Calculated properties

bare Cu(111) slab, reaction 2 CH3SO3* → C2H6SO3* + SO3* at a full inhibitor layer of methanesulfonic acid (bound by MeSO3H → CH3SO3* + ½ H2; 5.4 per nm²), lateral cell area: 1.48 nm²
functional: RPBE//r2SCAN+rVV10
remark: r2SCAN+rVV10 missed its lab check on layers' densities and losses; other bonds change too; the products may lie far above their lowest places
energy change of reaction, with the products still adsorbed: 0.84 eV

reaction Mo(CH3)Cp2Cl* + H* → MoCp2Cl* + CH4* on Mo(110)
functional: optB88-vdW//rev-vdW-DF2
remark: this method puts whole depositions too far uphill
reaction energy with each species adsorbed separately: 0.32 eV

a-Si:H supercell of composition H12Si108 (hydrogen atomic fraction 10%), reaction Si-Si + H2 → Si-H + H-Si of one molecule with one Si-Si bond, attack on Si bonded to 4 Si at one representative 2.44 Å bond, displacing Si bonded to 4 Si at 99°, 107° and 132° to the breaking bond
functional: r2SCAN on r2SCAN+rVV10 geometries
remark: the same calculation in r2SCAN+rVV10 missed its lab check on reaction energies; a learned potential made the glass; some cells of the glass have a lower form
E(product) − E(empty glass) − E(free molecule): 0.80 eV

amorphous SiO2 with 4.1 OH per 100 Å² of surface, reaction [C2H2N3]* + Mo(CO)6 → [C2H2N3]Mo(CO)5* + CO at a full inhibitor layer of 1,2,4-triazole (bound by triazole + OH* → C2H2N3* + H2O; 3.4 per nm²), less one molecule per cell,, lateral cell area: 1.45 nm²
functional: r2SCAN+rVV10
remark: not checked against measurements; one patch of a glass that a learned potential made; the slab has a lower form
reaction energy from the separated reactants to the adsorbed products: -0.07 eV
ΔE_rxn (separated reactants → separated products): 0.25 eV

Ru(0001) with 1.0×10¹⁴ F/cm² on its terrace, etch step *Ru + *F → RuF(g) (the Ru is an adatom, and takes F from the terrace), lateral cell area of 1.01 nm²
functional: r2SCAN+rVV10
remark: not checked against measurements; its electronic state is in doubt
ΔE_rxn with the product adsorbed in its lowest-energy form found: -0.71 eV

β-Si3N4(0001) surface terminated with 6.0 OH nm⁻² and 6.0 NH nm⁻², reaction O-[C3H9Si]* + MoO2Cl2 → O-MoOCl2(O[C3H9Si])* at a full inhibitor layer of (dimethylamino)trimethylsilane (bound by SiMe3(NMe2) + H* → SiC3H9* + C2H7N; 2.0 per nm²), less one molecule per cell,, lateral cell area: 1.50 nm²
functional: HSE06-D3(BJ)//r2SCAN+rVV10
remark: not checked against measurements; the slab has a lower form
reaction energy from the separated reactants to the adsorbed products: -0.48 eV

Si2H6(a) → SiH3SiH2(a) + H(a) on CoSi(100)-Co/Si
functional: rev-vdW-DF2
remark: not checked against measurements
reaction energy with each species adsorbed separately: -0.50 eV

the reaction HMe-amd* → Me-amd* + H* on Ni(111), HMe-amd: N,N'-dimethylacetamidine, Me-amd: N,N'-dimethylacetamidinate
functional: RPBE//rev-vdW-DF2
remark: not checked against measurements
reaction energy with each species adsorbed separately: -0.46 eV

the reaction SiClF* → SiCl* + F* on Si-terminated tetragonal WSi2(112)
functional: rev-vdW-DF2
remark: not checked against measurements
reaction energy with each species adsorbed separately: -0.22 eV

CH3CH2C(a) → CH3CHC(a) + H(a) on the Al-terminated (001) face of θ-CuAl2
functional: optB88-vdW//rev-vdW-DF2
remark: not checked against measurements
reaction energy with each species adsorbed separately: 0.60 eV

reaction Hf(N(CH3)2)2(NH2)* → Hf(HN(CH3)2)(N(CH3)2)(NH)* on Hf/N-terminated HfN(100)
functional: rev-vdW-DF2
remark: this method puts whole depositions too far uphill; the program warned about an electronic state
reaction energy with each species adsorbed separately: 0.47 eV

SiFN(CH3)2* → N(CH3)2* + SiF* on Si-terminated C54-TiSi2(111)
functional: rev-vdW-DF2
remark: not checked against measurements
reaction energy with each species adsorbed separately: 0.16 eV

dissociation of adsorbed AlClI2 into AlClI* and I* on Al-terminated Al3Ta(110)
functional: RPBE//rev-vdW-DF2
remark: this method puts whole depositions too far uphill
reaction energy with each species adsorbed separately: 0.20 eV

uncovered Ir(111) surface, reaction MoO2Cl2 → MoO2Cl* + Cl* (dissociative adsorption), 1.02 nm² slab cell
functional: r2SCAN+rVV10
remark: not checked against measurements
energy of the product relative to the separated reactants: -2.65 eV
energy of the product at the best site found, relative to the separated reactants: -2.70 eV

bare NiSi(010), in the setting Pnma, whose b is the shortest axis, reaction MoCl5 → MoCl4* + Cl* at a full inhibitor layer of aniline (bound by aniline → C6H6N* + H*; 2.7 per nm²), less one molecule per cell,, 1.13 nm² cell
functional: r2SCAN+rVV10
remark: not checked against measurements; other bonds change too; the slab has a lower form
reaction energy from the separated reactants to the adsorbed products: -4.07 eV

clean Si(001)-(2×1) apart from the reaction site, reaction H* + H* → H2(g) (recombinative desorption) at the two atoms of one dimer (Ge-H and Ge-H), 2.36 nm² slab cell
functional: HSE06-D3(BJ)//r2SCAN+rVV10
remark: not checked against measurements; other bonds change too; the surface rearranged as it relaxed
energy of reaction to the separated products: 1.30 eV
energy change of reaction up to the adsorbed products: 1.19 eV
energy required to desorb the gaseous product: 0.12 eV

stepped 4H-SiC(0001) surface with bilayer steps, H-terminated except at the reaction site, reaction C2H2(g) → C2H2* (addition to dangling bonds; one C atom bonds to each site) at an atom of a step's edge and the lower terrace's nearest (bare C and bare Si), 2.62 nm² slab cell
functional: HSE06-D3(BJ)//r2SCAN+rVV10
remark: not checked against measurements
energy of the product relative to the separated reactants: -5.22 eV

SiOCN (amorphous, 11 at% H, model formula Si40O40N18C10H14), reaction Si-C + NH3 → Si-NH2 + H-C of one molecule with one Si-C bond, for cleavage of one typical 1.86 Å bond between the Si under attack (bound to 2 O, 1 N, 1 C) and the departing C (bound to 2 H, 2 Si, at 109°, 110° and 112° to that bond)
functional: r2SCAN+rVV10
remark: this method missed its lab check on reaction energies; the glass is a bond-switching model
E(product) − E(empty glass) − E(free molecule): 0.42 eV

reaction cyclo[CH2CH2CH2CH2CHCH]* → cyclo[CH2CH2CH2CHCHCH]* + H* on Si-terminated TiSi(210) (axes b < c < a)
functional: optB88-vdW//rev-vdW-DF2
remark: not checked against measurements
reaction energy with each species adsorbed separately: 0.29 eV

dissociation of adsorbed SiClI2 into SiClI* and I* on Si-terminated Mo3Si(110)
functional: r2SCAN+rVV10//rev-vdW-DF2
remark: not checked against measurements
reaction energy with each species adsorbed separately: 0.04 eV

the reaction AlH(Cp)* → Al(Cp)* + H* on Al/Sc-terminated Al3Sc(111)
functional: optB88-vdW//rev-vdW-DF2
remark: this method puts whole depositions too far uphill
reaction energy with each species adsorbed separately: -0.08 eV

the reaction SiCl2N(C(CH3)(NCH(CH3)2))(CH(CH3)2)* → SiClN(C(CH3)(NCH(CH3)2))(CH(CH3)2)* + Cl* on Co/Si-terminated CoSi2(110)
functional: r2SCAN+rVV10//rev-vdW-DF2
remark: not checked against measurements
reaction energy with each species adsorbed separately: -0.25 eV

the reaction Rh(CH3CH(CH2)CH3)(PF3)2* → Rh(PF3)2* + CH3CH(CH2)CH3* on Al/Rh-terminated RhAl(110)
functional: RPBE//rev-vdW-DF2
remark: this method puts whole depositions too far uphill
reaction energy with each species adsorbed separately: -0.68 eV

Al-substituted GaN(0001) (one Al at the closest equivalent top-layer position with no bond to the reaction site, surface otherwise H-covered), reaction NH2* + H* → NH3(g) (recombinative desorption) at two neighbouring top atoms (Ga-NH2 and Ga-H), three out of four top-layer atoms carry H, 1.05 nm² simulation cell
functional: r2SCAN+rVV10
remark: not checked against measurements; the surface rearranged as it relaxed
energy of reaction to the separated products: 2.87 eV
energy change of reaction up to the adsorbed products: 1.11 eV
energy required to desorb the gaseous product: 1.76 eV

*NH3 → *NH2 + *H over Pt(111)
functional: RPBE//rev-vdW-DF2
remark: not checked against measurements
reaction energy with each species adsorbed separately: 0.75 eV

clean Si(001)-2×1, strained by +3.0% in its plane, reaction P (adatom) + Si (top layer) → P (top layer) + Si (adatom) (an adatom's exchange into the top layer), 2.51 nm² cell
functional: r2SCAN+rVV10
remark: not checked against measurements; a bare dimer is flat rather than buckled in some state; its electronic state is in doubt; on this stretched face a flat dimer may be lower
reaction energy (negative = exothermic): -0.31 eV

PSG with a cation fraction P/(P + Si) of 1/9 (model Si32P4O74), reaction P-O + HCl → P-Cl + H-O of one molecule with one P-O bond, attack on the P of an PO4 unit at one 1.6 Å bond chosen for a low saddle point, leaving O shared by 2 P with a bridging angle of 133°
functional: PBE0-D3(BJ) on r2SCAN+rVV10 geometries
remark: the same calculation in r2SCAN+rVV10 missed its lab check on reaction energies; the glass is a bond-switching model
E(product) − E(empty glass) − E(free molecule): 0.87 eV

CH3CH* dissociation to CH3C* + H* over ε-TaN(10-11) with N termination
functional: RPBE//rev-vdW-DF2
remark: not checked against measurements
reaction energy with each species adsorbed separately: -0.72 eV

amorphous-phase HfSiO4, reaction Hf-O + NH3 → Hf-NH2 + H-O of one molecule with one Hf-O bond, at one 1.97 Å bond selected for low transition-state and product energies, attacked Hf coordinated by 6 O, leaving O by 2 Hf, Hf–O–Hf angle 107°
functional: r2SCAN on r2SCAN+rVV10 geometries
remark: the same calculation in r2SCAN+rVV10 missed its lab check on reaction energies; a learned potential made the glass; other bonds change too; the search is unsure in glasses with a metal; the attacked bond doesn't fully break
E(product) − E(empty glass) − E(free molecule): -0.80 eV

step Al(Me-amd)(C2H5)_ad → Al(Me-amd)_ad + C2H5_ad on the Al/Ir-terminated IrAl(110) slab, Me-amd: N,N'-dimethylacetamidinate
functional: RPBE//rev-vdW-DF2
remark: this method puts whole depositions too far uphill
reaction energy with each species adsorbed separately: -0.88 eV

reaction Al(acac)(CH3)* → Al(acac)* + CH3* on Rh(211), acac: acetylacetonate
functional: RPBE//rev-vdW-DF2
remark: this method puts whole depositions too far uphill
reaction energy with each species adsorbed separately: -0.52 eV

decomposition of adsorbed SiH2N(C(CH3)(NCH(CH3)2))(CH(CH3)2) to adsorbed N,N'-diisopropylacetamidinate and adsorbed SiH2 on the silicon-terminated (111) surface of NiSi2, iPr-amd: N,N'-diisopropylacetamidinate
functional: RPBE//rev-vdW-DF2
remark: not checked against measurements
reaction energy with each species adsorbed separately: -0.08 eV